Simulation summary

formula, symmetry, case, method, cohesion energy [eV/atom], experimental value
2-MnP₄, -, -, r2SCAN, 3.70, -
zinc-blende CdS, F-43m, -, r²SCAN+rVV10, 2.99, CdS (P63mc): cohesive energy 2.85 eV per atom (Born-Haber cycle)
CeRh₃, Pm3̄m, -, r²SCAN+rVV10, 6.10, -
chalcopyrite-type ZnGeP₂, -, -, r2SCAN, 3.32, -
Tl₂O, R3̄m, -, r2SCAN, 3.00, cohesive energy 2.69 eV per atom (heats of formation)
Fe2CoGa, F-43m, -, r²SCAN+rVV10, 4.60, -
delafossite CuInO₂, R3̄m, -, r2SCAN, 4.32, -
KAg2SbS3, P-1, -, r2SCAN, 3.11, -
seligmannite PbCuAsS₃, -, -, r²SCAN+rVV10, 3.65, -
rhombohedral BiI₃, -, -, r2SCAN, 2.05, cohesive energy 1.62 eV per atom (heats of formation)
K₂Au₂SnS₄, P1̄, -, r2SCAN, 3.43, -
Heusler Ni₂MnIn, -, geometry optimized with r2SCAN, RPA, 3.58, -
monticellite (CaMgSiO₄), Pnma, -, r2SCAN, 6.05, -
B20 PtAl, -, -, r2SCAN, 5.75, -
rutile GeO₂, -, -, r2SCAN, 5.00, "cohesive energy 4.9919 eV per atom (tetragonal, 0 K)"
Heusler Pd₂HfAl, -, -, r2SCAN, 5.37, -
SrMgSnSe4, Fdd2, -, r²SCAN+rVV10, 3.86, -
TiAu2, I4/mmm, on the r2SCAN structure, RPA, 4.16, -
Heusler Rh2CuSn, Fm-3m, on the r2SCAN structure, RPA, 4.90, -
antifluorite Na₂S, -, geometry optimized with r2SCAN, RPA, 2.91, cohesive energy 207.4 kcal/mol (antifluorite)
sillenite Bi₁₂SiO₂₀, -, -, r2SCAN, 4.13, -
La₃Se₄, I4̄3d, -, r2SCAN, 5.44, -
TaCl4, C2/m, -, r²SCAN+rVV10, 4.35, -
brownmillerite-type Sr₂Co₂O₅, Ima2, -, r²SCAN+rVV10, 5.28, -
wolframite InTaO4, P2/c, -, r2SCAN, 6.22, -
Re₂C, P6₃/mmc, -, r²SCAN+rVV10, 8.01, -
PtCu₃, Pm3̄m, -, r2SCAN, 4.50, -
Cs₃Bi₂Br₉, P3̄m1, -, r2SCAN, 2.76, -
Pb₃Bi(PO₄)₃, Cc, -, r²SCAN+rVV10, 5.10, -
hexagonal ReB₂, P6₃/mmc, -, r2SCAN, 7.10, -
D022 TaAl₃, I4/mmm, geometry optimized with r2SCAN, RPA, 4.79, "cohesive energy 4.79 eV per atom (DO22, derived from heat of formation)"
B1 NaH, -, geometry optimized with r2SCAN, diffusion Monte Carlo, 2.03, cohesive energy 91.8 kcal/mol (298 K)